Mg-Sr-Pd-Ag compound MgSrPdAg (R3m, no. 160) by SevenNet-0 (machine-learned potential) => formation energy -0.5 eV/atom